Simulation summary

sapphire (alumina), N_O–Mg_Al center, charge +1, spin 1/2, about C1 symmetry, nucleus: Al with 6 O at 1.83 to 1.98 Å, 2.84 Å from the atom with the most spin
functional: PBEsol on HSE06 geometries
²⁷Al quadrupolar coupling constant: 4.69 MHz
site spin magnetisation (Voronoi-cell integration): 0.009 electrons

bare Mo(110), band of the rock of CH3 bonded to C (mixed with the bend of CH bonded to two C and N; the 4th highest in wavenumber of 8 such; 2 modes per cell) at the reacting site after the step SiH3(NiPr2) → SiH3* + NiPr2*, 1.1 nm² cell
functional: DFT-PBEsol
remark: such values missed their lab check in r2SCAN+rVV10; the product may have lower forms
harmonic vibrational frequency (intensity-weighted average): 842 1/cm

the reaction CF* → C* + F* on Ru(0001) precovered with 5.9 N per nm², 1.02 nm² cell
functional: RPBE//rev-vdW-DF2
remark: not checked against measurements
reaction energy at infinite separation of the adsorbed species: 0.59 eV

reaction Co(tmeda)Cl2* → Co(CH3N(CH2)CH2CH2N(CH3)CH3)Cl2* + H* on Co/Si-terminated CoSi(100) precovered with 6.4 Cl per nm², 1.56 nm² cell, tmeda: tetramethylethylenediamine
functional: RPBE//rev-vdW-DF2
remark: the barrier may be too low, as DFT didn't follow the whole path; the reactant is unbound in this method, so this means little
forward barrier E_a,fwd, referenced to the adsorbed reactant: 1.49 eV

amorphous SrTiO3, reaction Sr-O + H2 → Sr-H + H-O of one molecule with one Sr-O bond, at the bond with the lowest transition state found
functional: r²SCAN+rVV10
remark: barely checked against measurements; a learned potential made the glass; probably about 0.2 eV too low, to judge by coupled cluster on molecules; the search is unsure in glasses with a metal; reducing the cations instead may be far more favourable; the attacked bond doesn't fully break; includes the molecule's move from another atom, where it may react more easily
activation energy relative to the molecule's lowest-energy state next to the bond: 0.24 eV

Ge-Ge bond cleavage in Ge(GeH3)2(OH)-GeH3 (a cluster model of germanium) by NH2O⁻ in aqueous solution, 3 extra explicit H2O, [etchant] = 1 M, associative pathway
functional: LC-ωPBE-D3(BJ)/SMD//B3LYP-D4
remark: this method missed its lab check; ωB97M-V's barriers for Ge and SiGe are far above those from measured etch rates
Gibbs free energy barrier at 25 °C (largest rise from the reactants or any preceding minimum): 89.6 kJ/mol
lg(k/s⁻¹) per bond from Eyring theory at 25 °C and c(etchant) = 1 mol/L: -2.9

gas-phase formation of W(OH)4Br and HBr from W(OH)3Br2 and H2O by protonolysis
functional: ωB97M-V//ωB97X-D3(BJ)
Eckart tunnelling correction κ for the highest-energy TS at 100 °C: 1
Eckart tunnelling correction κ for the highest-energy TS at 200 °C: 1
Eckart tunnelling correction κ for the highest-energy TS at 300 °C: 1
Eckart tunnelling correction κ for the highest-energy TS at 400 °C: 1

SnH3⁻ channel of dissociative electron attachment to gaseous SnH3(hmds), with loss of neutral hmds, hmds: bis(trimethylsilyl)amido
functional: PBE0-D3(BJ)//ωB97X-D3(BJ)
remark: not checked against measurements
thermochemical threshold E_th(0 K): 1.45 eV

wurtzite aluminum nitride, Mg_Al–Mg_Al center, charge +1, spin 3/2, about C1 symmetry, nucleus: Al with 4 N at 1.87 to 1.90 Å, 3.75 Å from the atom with the most spin
functional: r²SCAN on HSE06 geometries
²⁷Al quadrupolar coupling constant: 3.98 MHz
site spin magnetisation (Voronoi-cell integration): -0.004 electrons

wurtzite GaN [P63mc], Mn on Ga's site next to interstitial H, charge 0, spin 5/2, about C3v symmetry, nucleus: Ga with 4 N at 1.93 to 1.95 Å, 3.85 Å from the atom with the most spin, mean of 3 alike
functional: r²SCAN on HSE06 geometries
C_Q(⁶⁹Ga): 11.0 MHz
site spin magnetisation (Voronoi-cell integration): 0.000 electrons

amorphous In-Ga-O with In:Ga = 1:1, In atom (bonded to 6 O at 2.14 to 2.32 Å), quenched sample no. 8, free of defects
functional: HSE06 on r²SCAN geometries
remark: such values missed their lab check, which had only other elements; a learned potential made the glass
¹¹⁵In NMR quadrupolar coupling parameter C_Q: 127 MHz

Mg substituting for Si at the (113) twin boundary in C54 TiSi2, substituting on the most open Si site, one solute atom per 0.72 nm², with a the shortest axis and c the longest
functional: DFT-r2SCAN
remark: not checked against measurements
segregation energy relative to a substitutional site in bulk TiSi2 (negative = favorable segregation): -1.62 eV

a-InGaZnO (In:Ga:Zn = 1:4:1), Ga atom (bonded to 4 O at 1.81 to 1.89 Å), quenched sample no. 4, free of defects
functional: HSE06 on r²SCAN geometries
remark: such values missed their lab check; a learned potential made the glass
⁷¹Ga NMR quadrupolar coupling parameter C_Q: 18.8 MHz

bixbyite indium oxide [Ia-3], O_i–H_i center, net magnetization 1 μB (q = 0), 0 μB (q = -1)
functional: DFT-r2SCAN
remark: one charge is never the lowest (negative U); the host also self-traps holes; from an extrapolated curve; such barriers missed their lab check, and real ones can be far lower
E_b,p (classical, CC diagram, q = -1 before capture): 0.01 eV
Marcus activation energy for hole capture by the defect in charge state -1: 0.00 eV

amorphous In-Zn-O with In:Zn = 1:5, Zn atom (bonded to 3 O; to 4 O without the defect; 1.93 Å from the defect) at an O vacancy (charge 0; the missing O was bonded to 4 Zn; nearest metals Zn at 1.7 Å, Zn at 1.8 Å, Zn at 1.9 Å, Zn at 2.1 Å and Zn at 3.2 Å)
functional: DFT-r2SCAN
remark: such values missed their lab check; a learned potential made the glass; it may ionize in a larger cell
⁶⁷Zn NQCC (C_Q): 24.9 MHz
quadrupole asymmetry parameter η: 0.16

gas-phase dissociative ionization e⁻ + MnCp(C2Me2)(CO) → MnCp(CO) + MeC≡CMe⁺ + 2 e⁻, C2Me2: 2-butyne
functional: ωB97M-V//ωB97X-D3(BJ)
remark: not checked against measurements; a ground state's spin is unsure
thermochemical threshold E_th(0 K): 10.17 eV

bare In0.5Ga0.5As(110), O atom (bonded to H and O, and to Ga of the surface) of intact adsorbed H2O2, coverage 0.69 per nm²
functional: PBEsol ΔSCF on r²SCAN+rVV10 geometries
remark: its lab check passed, but had no case like this; the alloy is an ordered stand-in; at best metastable, as a reacted form is lower; less sure, as electrons probably drifted into a level that the hole pulls down
O 1s core-level binding energy (CLBE, from the surface's pre-adsorption vacuum level, aligned to one measured peak): 538.49 eV

bare (110) face of InP, N atom (in H3N2; bonded to 2 H and N, and to In of the surface) of the adsorbed product of the step N2H4 → NHNH2* + H* (N2H4 dissociates at a bond to H), areal coverage of 0.68 per square nanometer
functional: r²SCAN ΔSCF on r²SCAN+rVV10 geometries
remark: not checked against measurements; the product may have lower forms
N 1s binding energy minus that of N bonded to 2 H and N in gaseous N2H4: -1.05 eV
initial-state N 1s binding energy shift with respect to N bound to 2 H and another N in gaseous N2H4: 1.99 eV
final-state contribution to the N 1s core-level shift relative to N bonded to 2 H and N in gas-phase N2H4: -3.04 eV

an O vacancy in amorphous In-Ga-Sn oxide (In:Ga:Sn = 4:1:1), Fermi level at the conduction band minimum, against ½O2
functional: DFT-r2SCAN
remark: a learned potential made the glass; not checked against measurements; some of its traps are shallow in r2SCAN, and may ionise in a larger cell
standard deviation of the formation energy over sites, charge state 0: 0.48 eV

m-zirconia, Nb_Zr–Ge_Zr center, charge -2, spin 1/2, about C1 symmetry, nucleus: O with 1 Ge at 2.02 Å, 1 Zr at 2.05 Å and 1 Nb at 2.06 Å, 2.06 Å from the atom with the most spin
functional: DD-PBE0 on HSE06 geometries
¹⁷O isotropic hyperfine coupling constant: 3.64 MHz
electron–nuclear dipolar coupling constant T for ¹⁷O (A∥ = A_iso + 2T): -3.82 MHz
oxygen-17 quadrupole coupling constant (QCC): 2.28 MHz
site spin magnetisation (Voronoi-cell integration): 0.035 electrons

amorphous SiO2 (4.1 OH/nm²), etch step (*O)SiF3 + HF(g) + NH3(g) → *OH + NH3(g) + SiF4(g) (HF breaking the last Si-O back bond, with NH3 as the proton's relay; once the site has reacted with 2 HF), 1.45 nm² cell, Si site starting with 1.57, 1.57 and 1.57 Å bonds to F and one 1.59 Å bond to O
functional: RPBE//r²SCAN+rVV10
remark: r2SCAN+rVV10 missed its lab check on barriers; a higher saddle may lie on the way; a lower path may exist; one patch of a glass that a learned potential made; one site of one small amorphous model; the saddle covers only a later part of the step; the saddle covers only part of the step; the saddle may be that of another motion; the surface is metastable, as it has a lower form
reverse activation energy from the adsorbed products: -0.10 eV

a single Pt adatom at an A step (with a square microfacet) of Ag(111)
functional: transition-state theory on PBEsol with r²SCAN+rVV10's prefactor
remark: the same calculation in r2SCAN+rVV10 missed its lab check on barriers; the adatom is metastable, as it's lower once it enters or rearranges the surface
hopping rate per path along the step edge, at its foot, at 25 °C: 100 s⁻¹
hopping rate per path along the step edge, at its foot, at 100 °C: 12000 s⁻¹
hopping rate per path along the step edge, at its foot, at 250 °C: 3e+06 s⁻¹
hopping rate per path along the step edge, at its foot, at 400 °C: 6.3e+07 s⁻¹

amorphous InGaZnO4 (a-InGaZnO4), O atom (neighbours Zn at 2.02 Å (which has 4 O), In at 2.15 Å (4 O), In at 2.27 Å (6 O), In at 2.32 Å (3 O); 4.35 Å from the defect) at an O vacancy holding one H (charge 0; as H on metal; the missing O was bonded to 3 In and 1 Zn; nearest metals Zn at 1.8 Å, In at 2.2 Å, In at 2.4 Å, In at 2.4 Å and Ga at 3.7 Å)
functional: DFT-r2SCAN
remark: not checked against measurements; a learned potential made the glass; it may ionize in a larger cell; this form is never the stable one in HSE06
¹⁷O isotropic hfcc: -82.0 MHz
smallest-magnitude principal value of the ¹⁷O hyperfine tensor: -74.0 MHz
¹⁷O hyperfine tensor eigenvalue of second-largest magnitude: -74.0 MHz
¹⁷O hyperfine coupling A_zz (largest-magnitude principal value): -98.0 MHz

uncharged 180° domain wall in a CuInP2S6-type monolayer of CuBiP2S6, started between two rows of mobile ions, two walls per 4 cells
functional: DFT (LDA)
remark: not checked against measurements; the wall may be at a saddle, and functionals differ widely
DW energy E_DW (negative if the striped state is preferred): -3.46 meV/Å
DW thickness via the steepest gradient between neighbouring rows: 5.6 Å
maximum polar displacement between domain walls normalized to the single-domain value: 0.98

gas-phase protolysis Sc(Me-amd)Cp2 + N2H4 → Sc(Me-amd)(NH2NH)Cp + CpH, Me-amd: N,N'-dimethylacetamidinate
functional: transition-state theory with Eckart tunneling on ωB97M-V//ωB97X-D3(BJ)
remark: this method missed its lab check on rates
log10 of the bimolecular rate constant in cm³/(molecule·s) at 100 °C (high-pressure limit): -28.9
log10 of the bimolecular rate constant in cm³/(molecule·s) at 200 °C (high-pressure limit): -26.1
log10 of the bimolecular rate constant in cm³/(molecule·s) at 300 °C (high-pressure limit): -24.2
log10 of the bimolecular rate constant in cm³/(molecule·s) at 400 °C (high-pressure limit): -22.8

lutetium-doped HfO2 in the polar Pca2_1 phase, Lu on 6.25% of cation sites with compensating V_O on 1.56% of O sites, (001) film, -2% biaxial strain, Hf30Lu2O63 SQS cell, single domain, axis 1 = long axis, axis 3 ∥ P (fluorite reference)
functional: DFT (LDA)
remark: not checked against measurements
piezoelectric stress constant e33: -0.85 C/m²
piezoelectric stress constant e31: -0.52 C/m²
piezoelectric stress constant e32: -1.36 C/m²
piezoelectric stress constant e15: 0.06 C/m²
piezoelectric stress constant e24: 0.82 C/m²

iridium [Fm-3m], cleavage through a sheet of Cu on Ir sites in the (111) plane, 3.91 Cu atoms/nm² (1 per 4 primitive surface cells), charge-neutral supercell, cleaved between atomic layers 2.22 Å apart
functional: PBEsol on rescaled r²SCAN geometries
remark: not checked against measurements
rigid ΔW_sep per Cu atom (doped minus pure crystal): -0.22 eV
rigid-block cohesive strength estimated at the separation of maximum traction in r2SCAN: 41.9 GPa
relative change in peak traction compared with the pure crystal, estimated at the r2SCAN peak opening: -6.4 %

tantalum carbide [Fm-3m], free-standing 1.93 nm thick (111) film, 15 atomic layers, symmetric Ta termination
functional: DFT-r2SCAN
relaxed interlayer distance between layers 1 and 2 from the top: 1.138 Å
relaxed interlayer distance between layers 2 and 3 from the top: 1.305 Å
relaxed interlayer distance between layers 3 and 4 from the top: 1.320 Å

bare (100) face of TiN, intact adsorbed BH3, areal coverage of 0.86 per square nanometer
functional: r²SCAN on r²SCAN+rVV10 geometries
work function of the adsorbate-covered surface: 3.07 eV

gas-phase reaction MoO2(acac)2 + C6H5OH → MoO2(OC6H5)(acac) + Hacac, second reactant: a molecular model of a phenolic hydroxyl; surface modeled: an oxidised carbon mask, or a resist; Hacac: acetylacetone (enol), acac: acetylacetonate
functional: PW6B95-D3(BJ) on a saddle from the learned potential OrbMol-v2
remark: not checked against measurements; DFT didn't confirm this saddle
saddle-point electronic energy on the singlet PES relative to the reactant asymptote: -8.4 kJ/mol

Cu substituting for Ni at the coincidence interface of Si-terminated NiSi2(111) with N-terminated TiN(111), substituting on the most open Ni site, one solute atom per 0.88 nm², matched at 7:12 surface cells, rotated by 10.9°, TiN strained by -2.8% and -2.8%
functional: DFT-r2SCAN
remark: not checked against measurements; an idealized interface, with no sites tried inside the TiN
segregation energy relative to a substitutional site in bulk NiSi2 (negative = favorable segregation): -0.95 eV

amorphous In-Ga-Zn oxide (In:Ga:Zn = 4:1:1), O atom (bonded to 3 In and 1 Zn; 2.95 Å from the defect) at an O vacancy holding one H (charge -1; as H on metal; the missing O was bonded to 1 In and 2 Ga; nearest metals Ga at 1.6 Å, In at 1.7 Å, Ga at 2.1 Å, In at 3.5 Å and In at 3.6 Å)
functional: LAK on r²SCAN geometries
remark: such values missed their lab check; a learned potential made the glass; it may ionize in a larger cell; metals trap two of the electrons, and in HSE06 such forms are almost never as stable as charge +1
¹⁷O quadrupolar coupling constant C_Q: 2.57 MHz